{"compound": "Zr2Si", "space_group": "I4/mcm", "system": "Zr-Si divacancy", "method": "DFT-PBEsol", "remark": "the same calculation in r2SCAN missed its lab check on diffusion in compounds; its lowest form is 2 × Si vacancy plus Si on Zr's site", "E_f,eff (300 °C, stoichiometric composition) [eV]": 5.55}
{"compound": "Si-site vacancy at the Hf/Si-terminated (001) facet of HfSi₂ (C49)", "system": "bulk-terminated surface", "method": "DFT-PBEsol", "remark": "not checked against measurements; this ideal face wouldn't be stable in equilibrium", "300 °C effective formation energy referred to the bulk crystal at stoichiometry [eV]": 1.05}
{"compound": "Mo vacancy on Si-terminated A15 Mo3Si(111)", "system": "bulk-truncated surface, most stable termination", "method": "RPBE", "remark": "not checked against measurements; this ideal face wouldn't be stable in equilibrium", "300 °C effective formation energy referred to the bulk crystal at stoichiometry [eV]": 0.22}
{"compound": "tetragonal ZrAl₃", "space_group": "I4/mmm", "system": "missing Al atom (V_Al), tetragonal D0₂₃ phase, Pearson symbol tI16", "method": "DFT-r2SCAN", "remark": "this method missed its lab check on diffusion in compounds", "E_f,eff (300 °C, stoichiometric composition) [eV]": 1.56}
{"compound": "RuSi", "space_group": "Pm-3m", "system": "Ru-Si divacancy", "method": "DFT-PBEsol", "remark": "the same calculation in r2SCAN missed its lab check on diffusion in compounds", "E_f,eff (300 °C, stoichiometric composition) [eV]": 1.91}
{"compound": "orthorhombic TiAl₂", "space_group": "Cmmm", "system": "aluminum-on-titanium-site plus titanium monovacancy pair, a < b setting", "method": "DFT-PBEsol", "remark": "the same calculation in r2SCAN missed its lab check on diffusion in compounds", "E_f,eff (300 °C, stoichiometric composition) [eV]": 2.40}
{"compound": "Ru2Al3", "space_group": "I4/mmm", "system": "interstitial Ru", "method": "RPBE", "remark": "not checked against measurements; uses lower magnetic states in which it wasn't relaxed", "E_f,eff (300 °C, stoichiometric composition) [eV]": 5.72}
{"compound": "the Y adatom on Y-terminated CrB-type YSi(010)", "system": "ideal cut, lowest-energy termination", "method": "DFT-r2SCAN", "remark": "not checked against measurements; uses lower magnetic states in which it wasn't relaxed; this ideal face wouldn't be stable in equilibrium", "300 °C effective formation energy referred to the bulk crystal at stoichiometry [eV]": 2.43}